With DFT (PBEsol), we obtain for NiBa4 (space group Fdd2) (+2% biaxial strain in the (001) plane) a density of states within about 0.2 eV of the Fermi energy of 0.858 states/eV per atom, a total energy per atom referenced to zero strain of 2.810 meV atom⁻¹ and a mean in-plane stress σ∥ (positive = tensile) of 0.502 GPa.

With vdW-DF2, we obtain for Pt2NbGe2 (space group I4/mmm) a density of states within about 0.2 eV of the Fermi energy of 1.063 states/eV per atom.

With SCAN+rVV10, we obtain for Sc3C2 (space group R-3m) (at 5 GPa) a density of states within about 0.2 eV of the Fermi energy of 0.332 states/eV per atom.

Calculations on Li5Mg (space group P-62m) with DFT (PBEsol) yield a density of states within about 0.2 eV of the Fermi energy of 0.448 states/eV per atom.

With DFT (PBEsol), we obtain for MoP2 (space group Cmc21) (+0.8% biaxial strain in the (001) plane) a density of states within about 0.2 eV of the Fermi energy of 0.172 states/eV per atom, a total energy per atom referenced to zero strain of 2.224 meV atom⁻¹ and a mean in-plane stress σ∥ (positive = tensile) of 3.042 GPa.

With HSE06 hybrid DFT, we obtain for PbY2Si (space group Amm2) a density of states within about 0.2 eV of the Fermi energy of 0.391 states/eV per atom and an average band velocity magnitude at EF of 6.150 10⁵ m/s.

Calculations on Cu6PtCo (space group P-6m2) with DFT-LDA yield a density of states within about 0.2 eV of the Fermi energy of 0.835 states/eV per atom, a spin polarization near EF of -56.91 % and a highest spin moment of any atom of 1.227 μ_B.

Calculations on P (space group R-3m) (started as R-3m) with rev-vdW-DF2 yield a density of states within about 0.2 eV of the Fermi energy of 0.149 states/eV per atom.

With r2SCAN meta-GGA, we obtain for Ti5VSn2O2 (space group Amm2) (at 6 GPa) a density of states within about 0.2 eV of the Fermi energy of 0.630 states/eV per atom.

With DFT (PBEsol), we obtain for CrBaS2 (space group P4/nmm) a density of states within about 0.2 eV of the Fermi energy of 0.149 states/eV per atom, a spin polarization near EF of 59.22 %, a highest spin moment of any atom of 3.348 μ_B, an E_MAE (easy axis > 0) of 0.060 meV atom⁻¹, a magnetocrystalline anisotropy constant K (K > 0 for an easy axis) of 0.418 MJ/m³ and an orbital magnetic moment of the most magnetic element of -0.021 μ_B.

Calculations on SnZn2Co2Si (space group Amm2) with r2SCAN meta-GGA yield a density of states within about 0.2 eV of the Fermi energy of 0.589 states/eV per atom.

With rVV10, we obtain for NiNb2Se6 (space group C2/m) a density of states within about 0.2 eV of the Fermi energy of 0.252 states/eV per atom.

With DFT-LDA, we obtain for IrPtAg2Al4 (space group P4mm) (+1.5% uniaxial strain along [100]) a density of states within about 0.2 eV of the Fermi energy of 0.317 states/eV per atom.

With r2SCAN-L, we obtain for WAs2 (space group Cmc21) (-1% uniaxial strain along [001]) a density of states within about 0.2 eV of the Fermi energy of 0.200 states/eV per atom.

Calculations on Tl2TaTi3C2 (space group P3m1) (at 6 GPa) with DFT (PBEsol) yield a density of states within about 0.2 eV of the Fermi energy of 0.352 states/eV per atom.

Calculations on hexagonal TaB2 (+1.2% shear strain between [0001] and [11-20]) with HSE06 hybrid DFT yield a density of states within about 0.2 eV of the Fermi energy of 0.273 states/eV per atom and an average band velocity magnitude at EF of 10.56 10⁵ m/s.